Simulation summary

amorphous ternary oxide containing indium and zinc in a mole ratio of 2 to 1, H atom (neighbours In at 1.79 Å (which has 5 O), In at 2.31 Å (5 O); nearest O at 2.31 and 2.58 Å) at an O vacancy holding two H (charge 0; as two H on metals; the missing O was bonded to 4 In; nearest metals In at 1.9 Å, In at 2.1 Å, In at 2.4 Å, In at 2.6 Å and In at 3.4 Å) by HSE06 on r2SCAN geometries (remark: such values missed their lab check, which had only other elements; a learned potential made the glass) → ²H QCC (C_Q) 0.044 MHz, quadrupole asymmetry parameter η 0.30